First-principles data

crystal & system & theory & remark & change in the ferromagnetic slab's spin moment on coating [μB per molecule] \\
\hline
adsorbate-free Ni(111) surface & ordered monolayer of the carboxylic acid C11H5F17O2 (R-COOH → RCOO* + ½ H2, R = 1H,1H,2H,2H-perfluorodecyl), molecules packed at 3.21 per nm², 1 to a cell & rev-vdW-DF2 & not checked against measurements; uncertain by about 0.2 μB & 0.1 \\
adsorbate-free Co(0001) surface & ordered monolayer of the phosphonic acid C11H26NO3P (R-PO(OH)2 → RPO3H* + ½ H2, R = 11-aminoundecyl), molecules packed at 4.76 per nm², 1 to a cell & r²SCAN+rVV10 on rev-vdW-DF2 geometries & not checked against measurements; uncertain by about 0.2 μB & 0.3 \\